First-principles data

Formula & Symmetry & System & Theory & Surface energy [J/m2] \\
\hline
CaPtGe(001) surface & #14 & 3.5 Å thick film & r²SCAN & 1.24 \\
LaAu$_3$Ge(010) surface & #8 & 6.5 Å thick film & PET-OMat-S (machine-learned potential) & 0.77 \\